DFT results

r2SCAN+rVV10 predicts that KNaNbOF5 in P4/nmm, No. 129 has a magnetic moment per atom of 0.0 μ_B/atom.

r2SCAN meta-GGA predicts that Li2FeMoO6 in R3, No. 146 has an average volume per atom of 10 Å3/atom.

DFT (PBE) predicts that TaMnCo2Sb2 in I-42d, No. 122 has a ρ of 9.53 g/cm³, a cohesive energy of 4.79 eV/atom and a D(EF) of 0.41 per eV per atom.

r2SCAN meta-GGA predicts that NaGaBr2Cl2 in Fmm2 has a high-frequency dielectric constant ε∞ (r2SCAN) of 2.82.

r2SCAN meta-GGA predicts that Pt8Pb in I4/mmm, No. 139 has a bulk modulus B of 234 GPa.

PBEsol+DMFT at 600 K with a fixed double counting predicts that Y2Co12Ni5 in R3m (double counting: fixed, kelvin: 600) has a percentage of magnetic-ion-derived states at the poorer edge of the DMFT gap Eg, reported as 0 if Eg is zero or set by a wide band of 0.0 %.

r2SCAN+rVV10 predicts that LaPd5Au2 in P4/mmm, No. 123 has a ρ of 12.91 g/cm³, an E_compound − E_competing phases of 50 meV per atom, a cohesive energy of 4.69 eV/atom and a D(EF) of 0.44 per eV per atom.

HSE06 hybrid DFT gives YCuSb2 in P4/nmm, No. 129 a calculated energy band gap of 0.0 eV.

DFT (PBE) predicts that Sc2Cu2Be15 in C2/m, No. 12 has a magnetic moment per atom of 0.0 μ_B/atom.

an optimally tuned hybrid with spin-orbit coupling predicts that Sr2PbS3 in P-3m1, No. 164 has a calculated energy band gap of 3.0 eV.

DFT (PBE) gives GdTiSi2 in Pmn21, No. 31 a maximum atomic magnetic moment μ_max of 7.00 μ_B, a saturation magnetization of 0.00 T, an absolute spin polarisation at the Fermi level of 0.0 % and a ferromagnetic stabilization energy relative to the lowest competing magnetic order of -1 meV per magnetic atom.

r2SCAN meta-GGA predicts that VFeNi2 in Pmmm, No. 47 has a magnetic moment per atom of 0.7 μ_B/atom.

r2SCAN+U predicts that CaFeO2 in I41/amd, No. 141 has a maximum atomic magnetic moment μ_max of 3.37 μ_B, a saturation magnetization of 0.00 T and a ferromagnetic stabilization energy relative to the lowest competing magnetic order of -34 meV per magnetic atom.

r2SCAN meta-GGA predicts that Sc3TiFe2Si4 in Cm, No. 8 has a maximum atomic magnetic moment μ_max of 1.69 μ_B, a saturation magnetization of 0.12 T, an absolute spin polarisation at the Fermi level of 2 % and a ferromagnetic stabilization energy relative to the lowest competing magnetic order of -53 meV per magnetic atom.

r2SCAN meta-GGA gives KV5S8 in Cm, No. 8 a magnetic moment per atom of 0.1 μ_B/atom.

DFT (PBE) predicts that YMnNi2Al2 in P6/mmm, No. 191 has a ρ of 5.57 g/cm³, an E_compound − E_competing phases of 0 meV per atom, a cohesive energy of 4.61 eV/atom and a D(EF) of 0.38 per eV per atom.

r2SCAN meta-GGA predicts that MgCu4Sn in F-43m has a magnetic moment per atom of 0.0 μ_B/atom.

r2SCAN meta-GGA gives NiPtO2 in P63/mmc, No. 194 a maximum atomic magnetic moment μ_max of 1.13 μ_B, a saturation magnetization of 0.30 T, an absolute spin polarisation at the Fermi level of 82 % and a ferromagnetic stabilization energy relative to the lowest competing magnetic order of 20.3 meV per magnetic atom.

r2SCAN meta-GGA gives LaCo3B2 in Cmcm, No. 63 a G of 81 GPa and a Young's modulus of elasticity of 202 GPa.

HSE06 hybrid DFT gives CsAu3O2 in P-3m1, No. 164 a calculated energy band gap of 3.0 eV.

r2SCAN meta-GGA gives W2Ru4GaSb in P4/mmm, No. 123 a ΔHf of 0.0 eV/atom.

r2SCAN, static, by perturbation theory predicts that BaB2O3F2 in P21 has a zero-frequency second-order non-linear optical coefficient d of the powder of 0.46 pm/V and a largest static nonlinear optical coefficient d for parallel polarisations of 0.92 pm/V.

r2SCAN+rVV10 predicts that AuMo3S6 in P-6m2, No. 187 has an average volume per atom of 18 Å3/atom.

r2SCAN+rVV10 gives Sr2(SO4)2·H2O in P3121 a ρ of 3.31 g/cm³, an E_compound − E_competing phases of 24 meV per atom and a cohesive energy of 4.87 eV/atom.